| Compound | Space group | Method | Result |
|---|---|---|---|
| Ga4Ir3MgLa2 | P-4m2 | r2SCAN meta-GGA | volume 19.6 Å³/atom |
| CoEuLaH6 | F-43m | r2SCAN meta-GGA | interband ε2 (0.5 eV) 12; interband ε2 (0.75 eV) 8.5; interband ε2 (1 eV) 8.3; interband ε2 (1.25 eV) 7.3; interband ε2 (1.5 eV) 4.5; interband ε2 (2 eV) 5.7 |
| Mn5O8 | R-3m | HSE06 hybrid DFT | computed least direct gap 1.92 eV |
| FeBaO3 | P63/mmc | r²SCAN+U | states at the Fermi level per eV per atom of its element (Ba 5d) 0.008; states at the Fermi level per eV per atom of its element (Fe 3d) 0.091; states at the Fermi level per eV per atom of its element (O 2p) 0.091 |
| Cu2VNbSi4 | P4mm | r2SCAN meta-GGA | absorption of a small sphere in water (400 to 700 nm) 9.3 μm²/μm³; absorption of a small sphere in water (700 to 1350 nm) 2.9 μm²/μm³ |
| Zn3IrMg2 | R-3m | r2SCAN meta-GGA | electrons per atom (filled shells, Ir 5d) 8.6; band centre from the Fermi level (filled shells, Ir 5d) -2.70 eV; electrons per atom (filled shells, Zn 3d) 10; band centre from the Fermi level (filled shells, Zn 3d) -7.68 eV |
| HfBiLiS4 | Imma | r2SCAN meta-GGA | energy above hull 5 meV/atom; cohesive energy 4.43 eV/atom; density 5.22 g/cm³; formation energy with spin-orbit coupling -1.225 eV/atom |
| MgAg3F6 | P21/c | r2SCAN meta-GGA | volume 13.3 Å³/atom |